Computed values

An ordered alloy formed by replacing 1 out of every 16 Ge atoms with Se in Ge [Fd3̄m, cubic] (charge-neutral Ge₁₅Se cell with F4̄3m symmetry, under [111] uniaxial tensile stress, remaining stresses zero) was studied in DFT (r2SCAN), where its shortest interatomic distance d(Ge–Se) at the highest stress for pairs that were neighbours before straining equals 2.55 angstrom, its maximum Ge–Se bond length at peak stress (bonds as defined in the unstrained crystal) equals 3.41 angstrom, its shortest Ge–Ge bond length at peak stress among bonds present in the unstrained crystal equals 2.42 angstrom and its d_max(Ge–Ge) at peak stress over the neighbour pairs of the undeformed lattice equals 2.94 angstrom.